DFT results

Compound & Case & Theory & Remark & Etch product desorption energy [eV] \\
\hline
bixbyite-structure Y₂O₃(111) fluorinated to 3.1 F per nm² & reaction Y* + 3 F* → Y vacancy + YF3(g) at a top Y atom (originally bonded to 3 O and 3 F), 1.94 nm² supercell & r²SCAN+rVV10 & not checked against measurements & 8.74 \\
amorphous HfO₂ (6.7 F nm⁻²) & reaction HfH3* + F* → Hf vacancy + HfH3F(g) at a top Hf atom (originally bonded to 5 F and 1 O), 1.19 nm² supercell & HSE06-D3(BJ)//r²SCAN+rVV10 & not checked against measurements; one patch of a glass that a learned potential made; the surface is metastable, as it has a lower form & 4.78 \\
surface-fluorinated α-Al₂O₃(0001), 15.3 F nm⁻² & reaction Al(CH3CN)* + 3 F* → Al vacancy + AlF3(CH3CN)(g) at a top Al atom (originally bonded to 3 O and 3 F), 1.37 nm² supercell & r²SCAN+rVV10 & not checked against measurements; a state may be metastable & 2.23 \\
HfF₄(100) surface & reaction Hf(PMe3)* + 4 F* → Hf vacancy + HfF4(PMe3)(g) at a top Hf atom (originally bonded to 6 F), 1.52 nm² supercell & rev-vdW-DF2//r²SCAN+rVV10 & not checked against measurements & 3.38 \\
F-terminated β-Ga₂O₃(010) (11.6 F/nm²) & reaction Ga(CO)* + 3 F* → Ga vacancy + GaF3(CO)(g) at a top Ga atom (originally bonded to 3 F and 2 O), 1.37 nm² supercell & r²SCAN+rVV10 & not checked against measurements; the surface is metastable, as it has a lower form & 5.20 \\
amorphous AlF3 & reaction Al(C2H5)3* → Al vacancy + Al(C2H5)3(g) at a top Al atom (originally bonded to 5 F), 1.39 nm² cell & RPBE//r²SCAN+rVV10 & not checked against measurements; a state may be metastable; one site of one small amorphous model & -0.03 \\
fluorinated wurtzite ZnO(10-10), with 11.9 F per nm² & reaction Zn* + 2 F* → Zn vacancy + ZnF2(g) at a top Zn atom (originally bonded to 4 F and 1 O), 1.34 nm² cell & r²SCAN+rVV10 & not checked against measurements; the surface is metastable, as it has a lower form & 2.76 \\
LaF₃(0001) surface & reaction La(NMe2)2* + F* → La vacancy + LaF(NMe2)2(g) at a top La atom (originally bonded to 9 F), 1.33 nm² supercell & RPBE//r²SCAN+rVV10 & not checked against measurements; a state may be metastable & 1.57 \\
InF₃(01-12) surface & reaction In(hfac)2* + F* → In vacancy + InF(hfac)2(g) at a top In atom (originally bonded to 6 F), 1.17 nm² supercell & HSE06-D3(BJ)//r²SCAN+rVV10 & not checked against measurements; a state may be metastable; crowded by its periodic images & 3.30 \\
β-ZrF4(100) & reaction Zr(C2H5)* + 3 F* → Zr vacancy + ZrF3(C2H5)(g) at a top Zr atom (originally bonded to 6 F), 1.54 nm² cell & r²SCAN+rVV10 & not checked against measurements & 3.77 \\
ZnF₂(110) surface & reaction Zn(OCH3)* + F* → Zn vacancy + ZnF(OCH3)(g) at a top Zn atom (originally bonded to 5 F), 1.65 nm² supercell & RPBE//r²SCAN+rVV10 & not checked against measurements & 1.93 \\
MgCl₂(10-14) surface & reaction Mg(CH3)2* → Mg vacancy + Mg(CH3)2(g) at a top Mg atom (originally bonded to 5 Cl), 1.56 nm² supercell & ωB97M-V//r²SCAN+rVV10 & not checked against measurements & 2.27 \\
fluorinated monoclinic ZrO2(-111), with 18.0 F per nm² & reaction Zr(OCH3)3* + F* → Zr vacancy + ZrF(OCH3)3(g) at a top Zr atom (originally bonded to already come out onto the surface, 6.4 Å from its site, and has 6 F), in a rebuilt form of the surface, 1.33 nm² cell & ωB97M-V//r²SCAN+rVV10 & not checked against measurements; includes a rearrangement of the surface; the surface has many rebuilt forms, and lower ones may exist; the surface is metastable, as it has a lower form & 3.67 \\
NiCl₂(10-14) surface & reaction Ni(CH3COO)* + Cl* → Ni vacancy + NiCl(CH3COO)(g) at a top Ni atom (originally bonded to 5 Cl), 1.44 nm² supercell & ωB97M-V//r²SCAN+rVV10 & not checked against measurements & 3.35 \\
Ir(111) surface with an adatom & reaction IrCl2(PMe3)2* → IrCl2(PMe3)2(g) at the added Ir atom (originally bonded to 3 Ir), 1.59 nm² supercell & rev-vdW-DF2//r²SCAN+rVV10 & not checked against measurements; a state may be metastable & 4.07 \\
unpassivated MgO(100) surface & reaction Mg(OCH3)2* + 2 H* (on O) → Mg vacancy holding 2 H + Mg(OCH3)2(g) at a top Mg atom (originally bonded to 5 O), 1.41 nm² supercell & RPBE//r²SCAN+rVV10 & not checked against measurements; a state may be metastable & 2.47 \\
β-ZrF4(100) & reaction ZrBr4* → Zr vacancy + ZrBr4(g) at a top Zr atom (originally bonded to 6 F), 1.54 nm² cell & r²SCAN+rVV10 & not checked against measurements; a state may be metastable & 1.95 \\
MnCl₂(10-14) surface & reaction Mn(CH3)2* → Mn vacancy + Mn(CH3)2(g) at a top Mn atom (originally bonded to 5 Cl), 1.58 nm² supercell & rev-vdW-DF2//r²SCAN+rVV10 & not checked against measurements; a state may be metastable & 1.53 \\
anatase TiO₂(101) fluorinated to 10.3 F per nm² & reaction Ti(hfac)* + 3 F* → Ti vacancy + TiF3(hfac)(g) at a top Ti atom (originally bonded to 4 O and 2 F), 1.16 nm² supercell & r²SCAN+rVV10 & not checked against measurements & 3.60 \\
amorphous AlOF & reaction Al(C2H5)* + 2 F* → Al vacancy + AlF2(C2H5)(g) at a top Al atom (originally bonded to 4 F and 2 O), reconstructed surface, 1.39 nm² cell & RPBE//r²SCAN+rVV10 & not checked against measurements; one site of one small amorphous model & 2.27 \\
CoCl₂(10-14) surface & reaction CoI* + Cl* → Co vacancy + CoClI(g) at a top Co atom (originally bonded to 5 Cl), 1.49 nm² supercell & rev-vdW-DF2//r²SCAN+rVV10 & not checked against measurements & 2.14 \\
MgF₂(110) surface & reaction MgBr* + F* → Mg vacancy + MgFBr(g) at a top Mg atom (originally bonded to 5 F), 1.58 nm² supercell & RPBE//r²SCAN+rVV10 & not checked against measurements; a state may be metastable & 2.83 \\
fluorinated (110) surface of rutile SnO₂ bearing 9.3 F atoms per nm² & reaction Sn(hfac)* + 3 F* → Sn vacancy + SnF3(hfac)(g) at a top Sn atom (originally bonded to 5 O and 1 F), 1.29 nm² supercell & rev-vdW-DF2//r²SCAN+rVV10 & not checked against measurements; sensitive to the slab's thickness & 4.19 \\
GaF₃(01-12) with a single GaF₃ unit added & reaction Ga(acac)3* → Ga(acac)3(g) at the added Ga atom (originally bonded to 6 F), 2.01 nm² supercell & RPBE//r²SCAN+rVV10 & not checked against measurements; a state may be metastable; crowded by its periodic images & -1.25 \\
bare hexagonal La2O3(0001) & reaction La(OCH3)3* + 3 H* (on O) → La vacancy holding 3 H + La(OCH3)3(g) at a top La atom (originally bonded to 6 O), 1.20 nm² cell & RPBE//r²SCAN+rVV10 & not checked against measurements & 1.54 \\
CuCl2(001) & reaction Cu(hfac)* + Cl* → Cu vacancy + CuCl(hfac)(g) at a top Cu atom (originally bonded to 4 Cl), 1.67 nm² cell & RPBE//r²SCAN+rVV10 & not checked against measurements; a lower magnetic state may exist; its electronic state is in doubt & -0.26 \\
LiF(100) & reaction Li(CH3)* → Li vacancy + Li(CH3)(g) at a top Li atom (originally bonded to 5 F), 1.18 nm² cell & rev-vdW-DF2//r²SCAN+rVV10 & not checked against measurements & 2.83 \\
Rh(111) with an adatom & reaction Rh(HCOO)3* → Rh(HCOO)3(g) at the added Rh atom (originally bonded to 3 Rh), 1.55 nm² cell & RPBE//r²SCAN+rVV10 & not checked against measurements; a state may be metastable; its electronic state is in doubt; r2SCAN+rVV10's magnetism here may be an artefact & 1.16 \\
fluorinated bixbyite In2O3(111), with 3.4 F per nm² & reaction In(Me2amd)2* + F* → In vacancy + InF(Me2amd)2(g) (Me2amd = N,N'-dimethylacetamidinate) at a top In atom (originally bonded to 3 O and 3 F), 1.78 nm² cell & ωB97M-V//r²SCAN+rVV10 & not checked against measurements; a state may be metastable & 5.42 \\
CdF₂(111) surface & reaction Cd(CH3)* + F* → Cd vacancy + CdF(CH3)(g) at a top Cd atom (originally bonded to 7 F), 1.50 nm² supercell & r²SCAN+rVV10 & not checked against measurements; a state may be metastable & 3.11 \\
Pt(111) surface with an adatom & reaction PtCl2(NH3)2* → PtCl2(NH3)2(g) at the added Pt atom (originally bonded to 3 Pt), 1.67 nm² supercell & r²SCAN+rVV10 & not checked against measurements; a state may be metastable; its electronic state is in doubt; r2SCAN+rVV10's magnetism here may be an artefact & 2.55 \\
β-PbF2(111) & reaction Pb(hfac)* + F* → Pb vacancy + PbF(hfac)(g) at a top Pb atom (originally bonded to 7 F), 1.35 nm² cell & RPBE//r²SCAN+rVV10 & not checked against measurements; the vacancy's form may be peculiar to r2SCAN+rVV10 & 1.31 \\